First-principles data

| compound | case | functional | remark | result |
|---|---|---|---|---|
| pristine Ru(0001) | (1,3-cyclohexadiene)(p-cymene)ruthenium adsorbed on a full inhibitor layer of aniline (bound by aniline → C6H6N* + ½ H2; 1.9 per nm²), less one molecule per cell,, 1.57 nm² supercell | transition-state theory on rev-vdW-DF2//r2SCAN+rVV10 | not checked against measurements; crowded by its periodic images; with estimated vibrations | Arrhenius activation energy for molecular desorption (250 °C) 2.35 eV; log10(k_des/s⁻¹) for molecular desorption at 150 °C -8.3; log10(k_des/s⁻¹) for molecular desorption at 250 °C -2.9; log10(k_des/s⁻¹) for molecular desorption at 350 °C 0.7 |
| Si dangling bond (backed by three C) with N in place of the Si near the interface of Al2O3 on 4H-SiC(0001) | 0.9 Å into the 4H-SiC from its (0001) silicon-face interface with Al2O3 (interface 1) | TASK | one site in one model; a metastable level in HSE06; the same calculation in HSE06 missed its lab check | E(0/-1) − EV in terms of the 4H-SiC valence band edge 2.52 eV; E(-1/-2) − EV in terms of the 4H-SiC valence band edge 2.59 eV |